Computed values

B2GP-PLYP-D3(BJ)//ωB97X-D3(BJ) predicts that the reaction VOCl2(g) → VCl2(g) + O(g) (remark: not checked against measurements) has a D_0 of 6.16 eV. hybrid DFT (HSE06) predicts that substitutional defect Se_Zr in an unsupported 1T-ZrSe2 sheet one monolayer thick has a stable charge state at midgap Fermi level of 0.00 e and a sole thermodynamically stable charge of 0.00 e.